Calculated properties

formula & space group & case & lab value & theory & remark & result \\
\hline
InAlAsSb & Pmmn & - & - & r²SCAN-L & doubtful: it includes the strain energy of another functional's geometry & formation energy per atom 0.03 eV atom⁻¹ \\
ZrWTi$_{2}$ & Fm$\bar{3}$m, no. 225 & - & - & MS0 & - & formation energy per atom 0.15 eV atom⁻¹ \\
Y$_{3}$Co$_{2}$Ni & P4/mmm, no. 123 & - & - & HSE06 hybrid DFT & - & DOS within ~0.4 eV of E$_{F}$ 0.443 states/eV per atom; spin polarisation near the Fermi level 19.44 %; largest on-site spin moment 1.567 μ_B \\
TiMo$_{2}$ & Cmcm, no. 63 & - & - & SevenNet-0 (machine-learned potential) & - & G$_{Hill}$ 35.11 GPa; Young's modulus (Voigt–Reuss–Hill average) 99.43 GPa; polycrystalline Poisson's ratio ν (Hill average) 0.416; longitudinal sound velocity v$_{l}$ (polycrystalline) 5.405 km/s; v$_{t}$ (polycrystal) 2.050 km/s; Debye temperature (elastic) 275.4 K \\
At$_{2}$Cl & C2, no. 5 & - & - & rVV10 & doubtful & directional harmonic mean hole mass ⟨1/m$_{h}$*⟩⁻¹ 1.399 m₀ \\
SrZn$_{2}$F$_{6}$ & C2/m, no. 12 & +2.4% biaxial (001) strain at constant perpendicular cell length & - & HSE06 hybrid DFT & - & computed energy band gap 6.81 eV \\
NiAl4Ga & P4/mmm & - & - & r2SCAN meta-GGA & - & DOS within ~0.2 eV of E$_{F}$ 0.227 states/eV per atom \\
La2AsBi & R-3m & - & - & DFT (PBEsol) & - & Debye temperature (elastic) 223.0 K \\
open-framework Si (Si24) & - & under biaxial strain of -0.5% in the (010) plane & unstrained Si (diamond, Fd-3m): highest zone-centre phonon 521 cm⁻¹ (Raman scattering) & DFT (PBEsol) & without LO-TO splitting & highest phonon wavenumber at q = 0 (without LO–TO splitting) 533 1/cm \\
NaAlS$_{2}$ & P$\bar{4}$m2, no. 115 & - & - & WC & - & formation energy per atom -1.17 eV atom⁻¹ \\
Hg$_{2}$SnGeP$_{4}$ & I$\bar{4}$, no. 82 & - & - & PET-OMat-S (machine-learned potential) & - & lowest zone-centre optic mode frequency (negative when imaginary) 34.56 1/cm \\
InAl$_{2}$GaP$_{4}$ & Pmm2, no. 25 & - & - & GFN1-xTB (tight binding) & - & formation energy referenced to the Pmm2 phases of InGa$_{3}$P$_{4}$ and InAl$_{3}$P$_{4}$ -31.93 meV atom⁻¹ \\
La3Y2LuSb3Bi3 & Cm & - & - & r2SCAN meta-GGA & - & lowest zone-centre optic mode frequency (negative when imaginary) 60.18 1/cm \\
CaHfGeO$_{5}$ & C2/c, no. 15 & under biaxial strain of +1% in the (001) plane & - & r2SCAN meta-GGA & - & lowest zone-centre optic mode frequency (negative when imaginary) 28.78 1/cm; average ε$_{∞}$ 3.519; long-wavelength refractive index n$_{∞}$ averaged over polarisation directions 1.876 \\
KAuC2 & P42/mmc & -1.2% biaxial strain in the (001) plane & - & EV93 & - & average ε$_{∞}$ 3.961; long-wavelength refractive index n$_{∞}$ averaged over polarisation directions 1.990; n$_{e}$ − n$_{o}$ -0.421 \\
SrZnO$_{2}$ & R$\bar{3}$m, no. 166 & under biaxial strain of -2% in the (10$\bar{1}$0) plane & - & vdW-DF & - & ΔE vs. the undeformed cell 6.662 meV atom⁻¹; mean in-plane stress σ$_{∥}$ (positive = tensile) -2.712 GPa \\